| formula | space group | system | functional | bulk modulus [GPa] | experiment |
|---|---|---|---|---|---|
| Cs2SnO3 | No. 63 | - | r2SCAN meta-GGA | 47 | - |
| Mg5RhPt4 | P4/mmm | no spin | r2SCAN meta-GGA | 134 | - |
| KAsTeO6 | No. 149 | - | r2SCAN+rVV10 | 70 | - |
| SrSi2 | P4332 | - | r2SCAN meta-GGA | 63 | bulk modulus 50.3 GPa (SrSi2 type) |
| Sc6MgZnN2 | No. 225 | - | r2SCAN meta-GGA | 104 | - |
| HfNiSn | No. 186 | nonmagnetic calculation | r2SCAN meta-GGA | 127 | - |
| BaRuSn4 | No. 140 | - | r2SCAN meta-GGA | 51 | - |
| NaGaH4 | No. 63 | - | r2SCAN meta-GGA | 12 | - |
| Cr2RuO6 | No. 136 | - | DFT (PBE) | 223 | - |
| double perovskite Pr2MgIrO6 | - | - | r2SCAN meta-GGA | 168 | - |
| CuCrO4 | Cmcm | - | r2SCAN+rVV10 | 88 | - |
| RuBe | No. 194 | - | r2SCAN meta-GGA | 239 | - |
| HfMo2 | No. 194 | - | r2SCAN meta-GGA | 204 | - |
| PdTiS2 | No. 166 | - | r2SCAN meta-GGA | 92 | - |
| MoCrB4 | No. 166 | nonmagnetic calculation | r2SCAN meta-GGA | 295 | - |
| BaNi2GeP | P4/nmm | - | r2SCAN meta-GGA | 70 | - |